Calculated properties

Al8CuRh2 [C2/m]
functional: r2SCAN
unscreened Drude plasma energy: 4.54 eV
smallest principal Drude plasma energy ħω_p: 3.86 eV
lowest bulk plasmon energy: 18.10 eV
solar absorptance αs (opaque): 39 %
visible light transmission (VLT) through a 10 nm film: 20 %
spectral width of the hyperbolic regime: 0.00 eV